Simulation summary

Crystal; Symmetry; Case; Theory; Remark; Result
Fe2PtNi intermetallic; Pmmm; +3% biaxial strain in the (010) plane; PBEsol; -; "density of states within about 0.2 eV of the Fermi level 0.721 states/eV per atom; mean Fermi velocity 3.586 10⁵ m/s; spin polarisation near the Fermi level -54.98 %; largest spin moment on one atom 2.752 μB; mean in-plane stress, positive in tension 7.252 GPa"
tantalum aluminum carbide Ta2Al3C4; P63/mmc; -; PW91; -; density of states within about 0.4 eV of the Fermi level 0.137 states/eV per atom
MoNi3Ge2Si2; Pm; -; PBE; -; density of states within about 0.2 eV of the Fermi level 0.482 states/eV per atom
tungsten molybdenum telluride WMoTe4; -; 2D form, +1.6% biaxial strain in its plane; PW91; doubtful: the k-points may have missed a band edge, or a crossing of bands; calculated band gap 0.93 eV
tin lead silicide Sn2PbSi; P3m1; -; PET-OMAD-S (machine-learned potential); -; formation energy 0.20 eV/atom
Sr2SnNbO6; P4/mmm; at 9 GPa; SCAN; -; density of states within about 0.2 eV of the Fermi level 0.307 states/eV per atom
nickel silicide NiSi2; Fm-3m; -; RPBE; -; "density of states within about 0.2 eV of the Fermi level 0.303 states/eV per atom; mean Fermi velocity 6.865 10⁵ m/s; shear modulus (Hill average) 45.70 GPa; Young's modulus (Hill average) 123.4 GPa; elastic constant C11 172.4 GPa; elastic constant C12 120.0 GPa"
K2CuSbI6; Fm-3m; -; HSE03; -; calculated smallest direct gap 1.665 eV